First-principles data

| Formula | Space group | Theory | Remark | Result |
|---|---|---|---|---|
| In2AlPSb2 | I-4m2, #119 | PBEsol | without LO-TO splitting | ω_max(Γ) 326 cm^-1 |
| Mo2RhCu | P4mm, #99 | WC | - | near-Fermi-level density of states (DOS, window half-width ≈ 0.2 eV) 1.187 states/eV per atom; avg. Fermi velocity v_F 2.368 10⁵ m/s |